First-principles data

Calculations on tetragonal tungsten disilicide in I4/mmm, no. 139 (absolute temperature 300 K) with DFT (r2SCAN) (remark: metallic, and in good metals electrons carry most of the heat; the lattice part leaves out scattering by electrons, so may be too high) yield an electronic thermal conductivity κe at 300 K estimated using the Wiedemann-Franz law of 71 W m-1 K-1, a κL of 30 W m-1 K-1, a kL (no isotope scattering) of 32 W m-1 K-1, a polycrystalline lattice thermal conductivity (100 nm grain size) of 17 W m-1 K-1, a phonon thermal diffusivity of 11 mm²/s, a heat capacity at constant volume (Cv) of 2.63 MJ/(m³ K) and a heat-capacity-weighted anharmonic linewidth (% of frequency) of 0.44. When it is measured, the thermal conductivity is 45 W/(m K) (tetragonal).

Calculations on divanadium carbide (V2C) in Pbcn, no. 60 (absolute temperature 300 K) with DFT (r2SCAN) (remark: metallic, and in good metals electrons carry most of the heat; the lattice part leaves out scattering by electrons, so may be too high) yield an electronic thermal conductivity κe at 300 K estimated using the Wiedemann-Franz law of 15 W m-1 K-1, an intragrain lattice thermal conductivity along a for a grain size of 100 nm of 27 W m-1 K-1, a grain-interior phonon thermal conductivity parallel to b at 100 nm grain size of 23 W m-1 K-1 and a grain-interior phonon thermal conductivity parallel to c at 100 nm grain size of 31 W m-1 K-1.

With DFT (r2SCAN), we obtain for AlB2-type zirconium diboride (absolute temperature 300 K) (remark: metallic, and in good metals electrons carry most of the heat; the lattice part leaves out scattering by electrons, so may be too high) an electronic thermal conductivity κe at 300 K estimated using the Wiedemann-Franz law of 140 W m-1 K-1, a κL of 90 W m-1 K-1, a kL (no isotope scattering) of 130 W m-1 K-1, a polycrystalline lattice thermal conductivity (100 nm grain size) of 31 W m-1 K-1, a phonon thermal diffusivity of 35 mm²/s, a heat capacity at constant volume (Cv) of 2.59 MJ/(m³ K) and a heat-capacity-weighted anharmonic linewidth (% of frequency) of 0.30. In the lab, it shows a thermal conductivity of 57.9 W/(m K) (AlB2 type).

With DFT (r2SCAN), we obtain for omega-phase titanium (absolute temperature 300 K) (remark: metallic, and in good metals electrons carry most of the heat; the lattice part leaves out scattering by electrons, so may be too high) an electronic thermal conductivity κe at 300 K estimated using the Wiedemann-Franz law of 13 W m-1 K-1, a lattice thermal conductivity along the a axis of 13 W m-1 K-1, a lattice thermal conductivity along the b axis of 13 W m-1 K-1 and a phonon thermal conductivity parallel to c of 32 W m-1 K-1. Experimentally, Ti (P63/mmc) has a thermal conductivity of 23 W/(m K) (293 K) and a thermal conductivity of 22 W/(m K) (273 K).

Calculations on B4Ta3 in Immm, no. 71 (absolute temperature 300 K) with DFT (r2SCAN) (remark: metallic, and in good metals electrons carry most of the heat; the lattice part leaves out scattering by electrons, so may be too high) yield an electronic thermal conductivity κe at 300 K estimated using the Wiedemann-Franz law of 76 W m-1 K-1, a κL of 57 W m-1 K-1, a kL (no isotope scattering) of 58 W m-1 K-1, a polycrystalline lattice thermal conductivity (100 nm grain size) of 24 W m-1 K-1, a phonon thermal diffusivity of 20 mm²/s, a heat capacity at constant volume (Cv) of 2.84 MJ/(m³ K) and a heat-capacity-weighted anharmonic linewidth (% of frequency) of 0.43.

With DFT (r2SCAN), we obtain for Ti2Ge3Si in C2221 (at 300 K) (remark: metallic, and in good metals electrons carry most of the heat; the lattice part leaves out scattering by electrons, so may be too high) an electronic thermal conductivity κe at 300 K estimated using the Wiedemann-Franz law of 53 W m-1 K-1, a lattice thermal conductivity along the a axis of 6.5 W m-1 K-1, a lattice thermal conductivity along the b axis of 7.6 W m-1 K-1 and a phonon thermal conductivity parallel to c of 10 W m-1 K-1.

Calculations on Fe3C-type Pd3Si (absolute temperature 300 K) with DFT (r2SCAN) (remark: metallic, and in good metals electrons carry most of the heat; the lattice part leaves out scattering by electrons, so may be too high) yield an electronic thermal conductivity κe at 300 K estimated using the Wiedemann-Franz law of 30 W m-1 K-1, a κL of 2.6 W m-1 K-1, a kL (no isotope scattering) of 2.6 W m-1 K-1, a polycrystalline lattice thermal conductivity (100 nm grain size) of 2.1 W m-1 K-1, a phonon thermal diffusivity of 0.98 mm²/s, a heat capacity at constant volume (Cv) of 2.65 MJ/(m³ K) and a heat-capacity-weighted anharmonic linewidth (% of frequency) of 1.8.

With DFT (r2SCAN), we obtain for Nb3S4 in P63/m, no. 176 (absolute temperature 300 K) (remark: metallic, and in good metals electrons carry most of the heat; the lattice part leaves out scattering by electrons, so may be too high) an electronic thermal conductivity κe at 300 K estimated using the Wiedemann-Franz law of 1.9 W m-1 K-1, a lattice thermal conductivity along the a axis of 5.3 W m-1 K-1, a lattice thermal conductivity along the b axis of 5.3 W m-1 K-1 and a phonon thermal conductivity parallel to c of 14 W m-1 K-1.

Calculations on γ-N3Nb4 (absolute temperature 300 K) with DFT (r2SCAN) (remark: metallic, and in good metals electrons carry most of the heat; the lattice part leaves out scattering by electrons, so may be too high) yield an electronic thermal conductivity κe at 300 K estimated using the Wiedemann-Franz law of 20 W m-1 K-1, a κL of 32 W m-1 K-1, a kL (no isotope scattering) of 33 W m-1 K-1, a polycrystalline lattice thermal conductivity (100 nm grain size) of 22 W m-1 K-1, a phonon thermal diffusivity of 12 mm²/s, a heat capacity at constant volume (Cv) of 2.76 MJ/(m³ K) and a heat-capacity-weighted anharmonic linewidth (% of frequency) of 0.26.

With DFT (r2SCAN), we obtain for ordered Sn0.75Ge0.25 in P-4m2, no. 115 (absolute temperature 300 K) (remark: metallic, and in good metals electrons carry most of the heat; the lattice part leaves out scattering by electrons, so may be too high) a PBEsol+SOC carrier thermal conductivity LσT at 300 K of 32 W m-1 K-1, a κL of 18 W m-1 K-1, a kL (no isotope scattering) of 19 W m-1 K-1, a polycrystalline lattice thermal conductivity (100 nm grain size) of 6.7 W m-1 K-1, a phonon thermal diffusivity of 15 mm²/s, a heat capacity at constant volume (Cv) of 1.24 MJ/(m³ K) and a heat-capacity-weighted anharmonic linewidth (% of frequency) of 0.64.

Calculations on α-niobium subcarbide in Pnma, no. 62 (absolute temperature 300 K) with DFT (r2SCAN) (remark: metallic, and in good metals electrons carry most of the heat; the lattice part leaves out scattering by electrons, so may be too high) yield an electronic thermal conductivity κe at 300 K estimated using the Wiedemann-Franz law of 20 W m-1 K-1, a lattice thermal conductivity along the a axis of 57 W m-1 K-1, a lattice thermal conductivity along the b axis of 200 W m-1 K-1 and a phonon thermal conductivity parallel to c of 52 W m-1 K-1. Experimentally, Nb2C (hcp, P63/mmc) has a thermal conductivity of 17 W/(m K) (296 K).

Calculations on MnP-type ZrTe in Pnma (at 300 K) with DFT (r2SCAN) (remark: metallic, and in good metals electrons carry most of the heat; the lattice part leaves out scattering by electrons, so may be too high) yield an electronic thermal conductivity κe at 300 K estimated using the Wiedemann-Franz law of 9.1 W m-1 K-1, an intragrain lattice thermal conductivity along a for a grain size of 100 nm of 6.0 W m-1 K-1, a grain-interior phonon thermal conductivity parallel to b at 100 nm grain size of 4.7 W m-1 K-1 and a grain-interior phonon thermal conductivity parallel to c at 100 nm grain size of 3.9 W m-1 K-1.

Calculations on C49 titanium disilicide in Cmcm, no. 63 (absolute temperature 300 K) with DFT (r2SCAN) (remark: metallic, and in good metals electrons carry most of the heat; the lattice part leaves out scattering by electrons, so may be too high) yield an electronic thermal conductivity κe at 300 K estimated using the Wiedemann-Franz law of 43 W m-1 K-1, a lattice thermal conductivity along the a axis of 44 W m-1 K-1, a lattice thermal conductivity along the b axis of 19 W m-1 K-1 and a phonon thermal conductivity parallel to c of 52 W m-1 K-1. When TiSi2 (Fddd) is measured, the thermal conductivity is 46 W/(m K) (298 K). When TiSi2 (orthorhombic, Fddd) is measured, the thermal conductivity is 0.46 W/(cm K).

Calculations on alpha-zirconium (absolute temperature 300 K) with DFT (r2SCAN) (remark: metallic, and in good metals electrons carry most of the heat; the lattice part leaves out scattering by electrons, so may be too high) yield an electronic thermal conductivity κe at 300 K estimated using the Wiedemann-Franz law of 17 W m-1 K-1, a κL of 12 W m-1 K-1, a kL (no isotope scattering) of 13 W m-1 K-1, a polycrystalline lattice thermal conductivity (100 nm grain size) of 9.7 W m-1 K-1, a phonon thermal diffusivity of 7.1 mm²/s, a heat capacity at constant volume (Cv) of 1.70 MJ/(m³ K) and a heat-capacity-weighted anharmonic linewidth (% of frequency) of 1.4. Measurements on it find a thermal conductivity of 0.209 W/(cm K), or 20.9 W/(m K) (293 K).

Calculations on CGaTi2 MAX phase (absolute temperature 300 K) with DFT (r2SCAN) (remark: metallic, and in good metals electrons carry most of the heat; the lattice part leaves out scattering by electrons, so may be too high) yield an electronic thermal conductivity κe at 300 K estimated using the Wiedemann-Franz law of 50 W m-1 K-1, a κL of 16 W m-1 K-1, a kL (no isotope scattering) of 17 W m-1 K-1, a polycrystalline lattice thermal conductivity (100 nm grain size) of 8.3 W m-1 K-1, a phonon thermal diffusivity of 6.7 mm²/s, a heat capacity at constant volume (Cv) of 2.42 MJ/(m³ K) and a heat-capacity-weighted anharmonic linewidth (% of frequency) of 1.1.

With DFT (r2SCAN), we obtain for tetragonal molybdenum monoboride (absolute temperature 300 K) (remark: metallic, and in good metals electrons carry most of the heat; the lattice part leaves out scattering by electrons, so may be too high) an electronic thermal conductivity κe at 300 K estimated using the Wiedemann-Franz law of 55 W m-1 K-1, a lattice thermal conductivity along the a axis of 47 W m-1 K-1, a lattice thermal conductivity along the b axis of 47 W m-1 K-1 and a phonon thermal conductivity parallel to c of 33 W m-1 K-1.